| Formula | Space group | System | Method | Remark | Lattice thermal conductivity at 300 K (with only the defect's mass change) [W/(m K)] |
|---|---|---|---|---|---|
| 4H-SiC | P63mc | Y on C's site, 4H polytype, quasi-cubic (k) C site, charge +3, Y relaxed off the site, like an interstitial beside a vacancy, no free-carrier scattering, 1e20 defects/cm³, averaged over directions | r2SCAN + T-matrix and Boltzmann transport | this method missed its lab check on dopants that give free carriers | 179 |